Calculations on Cu2HgGeTeSe3 (space group Cm) (for T = 300 K) with r²SCAN+rVV10 yield a 100 × F_cubic/F_harmonic at classical thermal displacements of 23, a percentage contribution of four-phonon processes to the scattering of heat-carrying phonons of 24 and a 100 × κC/(κP + κC) of 6. Calculations on MnZrSe4 (space group C2/m) (for T = 300 K) with r²SCAN+rVV10 yield a 100 × F_cubic/F_harmonic at classical thermal displacements of 19, a percentage contribution of four-phonon processes to the scattering of heat-carrying phonons of 9 and a 100 × κC/(κP + κC) of 3. Calculations on HfH2Te (space group R3m) (at 300 K) with r2SCAN yield a 100 × F_cubic/F_harmonic at classical thermal displacements of 15, a percentage contribution of four-phonon processes to the scattering of heat-carrying phonons of 9 and a 100 × κC/(κP + κC) of 2. Calculations on NZP-type CsZr2(PO4)3 (for T = 300 K) with r2SCAN yield a 100 × F_cubic/F_harmonic at classical thermal displacements of 13, a percentage contribution of four-phonon processes to the scattering of heat-carrying phonons of 23 and a 100 × κC/(κP + κC) of 27. With r2SCAN, we obtain for Ba3Zr2TiO9 (space group P-3m1) (for T = 300 K) a 100 × F_cubic/F_harmonic at classical thermal displacements of 13, a percentage contribution of four-phonon processes to the scattering of heat-carrying phonons of 11 and a 100 × κC/(κP + κC) of 18. With r²SCAN+rVV10, we obtain for ordered Hg0.5Cd0.5Te (space group Cm) (for T = 300 K) a 100 × F_cubic/F_harmonic at classical thermal displacements of 26, a percentage contribution of four-phonon processes to the scattering of heat-carrying phonons of 40 and a 100 × κC/(κP + κC) of 15. With r²SCAN+rVV10, we obtain for BaAs (space group P-62m) (for T = 300 K) a 100 × F_cubic/F_harmonic at classical thermal displacements of 23, a percentage contribution of four-phonon processes to the scattering of heat-carrying phonons of 7 and a 100 × κC/(κP + κC) of 6. With r2SCAN, we obtain for MgP (space group P4_2/mnm) (for T = 300 K) a 100 × F_cubic/F_harmonic at classical thermal displacements of 20, a percentage contribution of four-phonon processes to the scattering of heat-carrying phonons of 7 and a 100 × κC/(κP + κC) of 1.